DFT results

surface step MoO(C2H5)F3* + H* → MoOF3* + C2H6* on the (110) face of molybdenum by harmonic transition-state theory on optB88-vdW//rev-vdW-DF2 (remark: the same calculation in rev-vdW-DF2 missed its lab check on barriers) -> log10 of the forward rate constant in site⁻¹ s⁻¹ at 200 °C and unit coverages 1.8, log10 of the forward rate constant in site⁻¹ s⁻¹ at 300 °C and unit coverages 3.9, log10 of the forward rate constant in site⁻¹ s⁻¹ at 400 °C and unit coverages 5.4, common logarithm of the rate constant of the back reaction in s⁻¹ per site, at 300 °C and unit coverages 2.7
the reaction CHC* → C2* + H* on Ru(0001) precovered with 7.9 CO per nm², 1.02 nm² cell by harmonic transition-state theory on rev-vdW-DF2 (remark: this method missed its lab check on clean surfaces' barriers) -> log10(k_1/s⁻¹), forward step, T = 200 °C -2.7, log10(k_1/s⁻¹), forward step, T = 300 °C 0.1, log10(k_1/s⁻¹), forward step, T = 400 °C 2.1, common logarithm of the rate constant of the back reaction in s⁻¹ per site, at 300 °C and unit coverages 5.5